First-principles data

transition-state theory on rev-vdW-DF2//r²SCAN+rVV10 gives benzaldehyde adsorbed on amorphous SiO2 with 4.1 OH per nm² (1.45 nm² cell, gas at 10 Pa) (remark: not checked against measurements; one patch of a glass that a learned potential made; the slab has a lower form) a log10 of the equilibrium fractional coverage by the intact molecule, ignoring reactions (250 °C) of -3.0.